{"compound": "MgIrRhAl", "space_group": "F-43m", "method": "rev-vdW-DF2", "DOS within ~0.4 eV of E_F [states/eV per atom]": 0.317}
{"compound": "CuPd7", "space_group": "Fm-3m", "system": "Cu-site Fe, substituted fraction x = 1/4", "method": "optB86b-vdW", "spin polarization ratio near the Fermi energy [%]": -10.26, "highest spin magnetic moment among all atomic sites [Bohr magnetons]": 3.318}
{"compound": "Ta2NbW3", "space_group": "Cmmm", "system": "(010) surface, 20.4 Å film", "method": "MACE-MPA-0 (machine-learned potential)", "surface energy per unit area [J/m2]": 2.86}
{"compound": "In5P2As2Sb", "space_group": "Cm", "system": "In-site Sn (next to 2 As and 2 P), substituted fraction x = 1/15", "method": "SG4", "remark": "doubtful: it includes the strain energy of another functional's geometry", "substitution energy [eV]": 0.83}